Simulation summary

Calculations on the (101) facet of ScCu14Al [P4/mmm, no. 123] with r2SCAN (remark: on the ScCu7 side of (101), with the saddle 0.27 eV below the gas) yield a r2SCAN activation energy for NH3 dissociation from the gas phase of 0.00 eV. With r2SCAN+rVV10, we obtain for PbCdBr4 [P2/c, no. 13] a mass density of 5.51 g cm⁻³, a signed distance to the hull of all other phases (positive above) of 32 meV atom⁻¹ and an E_coh of 2.75 eV/atom. Calculations on Ga4As3N [P-43m] with r2SCAN yield a compression modulus of 88 GPa. Calculations on Ti4Sn11MoO32 [Fmmm, no. 69] with r2SCANh yield a formation energy of -2.22 eV/atom. With r2SCAN+rVV10, we obtain for Sc5ZrN4 [P63/mmc] a formation energy of -1.79 eV/atom. Calculations on the (100) facet of RaB2O4 [Pnnm, no. 58] with r2SCAN+rVV10 yield a surface energy σ of 0.81 J m-2. With r2SCAN+rVV10, we obtain for Tl2VO4(AsO4) [Amm2, no. 38] a compression modulus of 65 GPa. Calculations on Ir5Si4 [P-3m1] with r2SCAN yield a mass density of 13.13 g cm⁻³, an E_coh of 6.57 eV/atom and a D(EF) of 0.542 per eV per atom. With r2SCAN, we obtain for beta-LiGaO2 a mass density of 4.21 g cm⁻³, a signed distance to the hull of all other phases (positive above) of -87 meV atom⁻¹ and an E_coh of 4.74 eV/atom. When it is measured, the density is 4.19 g/cm³ (orthorhombic, class 2mm). Calculations on Hg2InGa2AlS8 [C2/m, no. 12] with HSE06+D3 yield a volume of 20.0 Å³/atom. With r2SCAN+U+rVV10, we obtain for In2W2O7 [P21/c] a mass density of 7.17 g cm⁻³ and a signed distance to the hull of all other phases (positive above) of 158 meV atom⁻¹. Calculations on Sr3SiO4S [Pnma] with r2SCAN yield a magnetization M of 0.00 Bohr magnetons per atom. With r2SCAN, we obtain for Al4SiAs2Te [I-4] a volume of 24.6 Å³/atom. Calculations on Ni4GeSi [Pnma] with r2SCAN yield a mass density of 8.11 g cm⁻³, a signed distance to the hull of all other phases (positive above) of 9 meV atom⁻¹, an E_coh of 4.92 eV/atom and a D(EF) of 0.23 per eV per atom. Calculations on Mg8TiHg7 [Pmm2, no. 25] with r2SCAN yield a mass density of 8.42 g cm⁻³, a signed distance to the hull of all other phases (positive above) of 47 meV atom⁻¹, an E_coh of 1.52 eV/atom and a D(EF) of 0.36 per eV per atom. With r2SCAN+rVV10, we obtain for Zr2TiSe2 [I4/mmm, no. 139] a volume of 20.8 Å³/atom. With HSE06, we obtain for BaCu2O4 [I4_1/a, no. 88] a magnetization M of 0.00 Bohr magnetons per atom. With r2SCAN+rVV10, we obtain for Ba2SrLa5Ga12 [Pmm2, no. 25] an elongation of the Wulff shape of 1.02, an equilibrium crystal shape (ECS) flatness of 2.75, a percentage area of the main crystallographic form in the equilibrium habit of 55 %, a mean surface energy of the equilibrium morphology of 0.65 J m-2 and a 5 nm particle formation energy of -0.512 eV/atom. With r2SCAN, we obtain for the (221) facet of WRe3Fe4P4 [Pmc2_1, no. 26] (non-spin-polarized) a surface energy σ of 2.47 J m-2. Calculations on K2AgBi [Cmcm, no. 63] with r2SCAN+rVV10 yield a mass density of 4.71 g cm⁻³, a signed distance to the hull of all other phases (positive above) of -17 meV atom⁻¹ and an E_coh of 2.29 eV/atom. Calculations on the (001) surface of LuHf2ON3 [Cmcm] with r2SCAN yield an ionization potential of 4.84 eV. Calculations on the (104) facet of Zr16N17 [P-1, no. 2] with r2SCAN (remark: on (104), O next to Zr, H to N and Zr) yield an Ea(H2O* dissociation, r2SCAN) of 0.09 eV and a r²SCAN transition state energy for dissociative chemisorption of H2O of -0.86 eV. Calculations on GeSe2 [P2_1/c, no. 14] with DD-RSH-CAM with spin-orbit coupling yield a calculated bandgap difference (lowest direct − fundamental, DD-RSH-CAM) of 0.43 eV. With r2SCAN, we obtain for Hf5Os6Ga2 [I4/mmm, no. 139] a formation energy of -0.66 eV/atom.